Formula	System	Functional	Remark	Result
the aqueous cleavage of the Ge-H bond of GeH3-H by HF with H3O⁺	3 further explicit waters, etchant at 1 mol/L, its parts already together, direct path with no adduct	ωB97M-V/SMD//B3LYP-D4	this method missed its lab check; ωB97M-V's barriers for Ge and SiGe are far above those from measured etch rates	gas-phase electronic part of the Gibbs energy barrier at 25 °C 92.9 kJ/mol; continuum solvation part of the Gibbs energy barrier at 25 °C -1.6 kJ/mol; zero-point part of the Gibbs energy barrier at 25 °C 2.1 kJ/mol; thermal enthalpy part of the Gibbs energy barrier at 25 °C 1.1 kJ/mol; entropic (-TΔS) part of the Gibbs energy barrier at 25 °C 39.3 kJ/mol
aqueous Al(OH)F(H2O)-OAl(OH)2(H2O) + HF reaction (Al–O cleavage, Al2O3 cluster model)	3 additional explicit H₂O, etchant at 1 mol L⁻¹, path starting with binding of the new group at the metal center	ωB97M-V/SMD//B3LYP-D4	this method missed its lab check; the metal has fewer neighbors than in many solids, so may react far more easily than its film; the metal may hold too few waters; ωB97M-V's barriers on metals are below measured ones; forms with a further bridge, which can be much lower, were left out	gas-phase electronic part of the Gibbs energy barrier at 25 °C 37.5 kJ/mol; continuum solvation part of the Gibbs energy barrier at 25 °C 9.4 kJ/mol; zero-point part of the Gibbs energy barrier at 25 °C -0.4 kJ/mol; thermal enthalpy part of the Gibbs energy barrier at 25 °C -3.2 kJ/mol; entropic (-TΔS) part of the Gibbs energy barrier at 25 °C 6.5 kJ/mol
Sn–O bond scission in Sn(OH)3-OSn(OH)3, a molecular model of SnO2, via acidic hydrolysis with H3O⁺ in water	with 3 extra water molecules treated explicitly, 1 mol L⁻¹ etchant, via hydrolysis	ωB97M-V/SMD//B3LYP-D4	this method missed its lab check; the metal has fewer neighbors than in many solids, so may react far more easily than its film; the metal may hold too few waters; ωB97M-V's barriers on metals are below measured ones; forms with a further bridge, which can be much lower, were left out	gas-phase electronic part of the Gibbs energy barrier at 25 °C 26.5 kJ/mol; continuum solvation part of the Gibbs energy barrier at 25 °C 21.9 kJ/mol; thermal enthalpy part of the Gibbs energy barrier at 25 °C -3.2 kJ/mol; entropic (-TΔS) part of the Gibbs energy barrier at 25 °C 5.4 kJ/mol
H3PO4-assisted hydrolysis of the Si–O bond in Si(CH3)3-OH (a low-k organosilicate cluster model) in aqueous solution	3 extra explicit H2O, [etchant] = 1 M, associative pathway	ωB97M-V/SMD//B3LYP-D4	this method missed its lab check	gas-phase electronic part of the Gibbs energy barrier at 25 °C -0.8 kJ/mol; continuum solvation part of the Gibbs energy barrier at 25 °C 16.2 kJ/mol; zero-point part of the Gibbs energy barrier at 25 °C 9.1 kJ/mol; thermal enthalpy part of the Gibbs energy barrier at 25 °C 0.0 kJ/mol; entropic (-TΔS) part of the Gibbs energy barrier at 25 °C 52.2 kJ/mol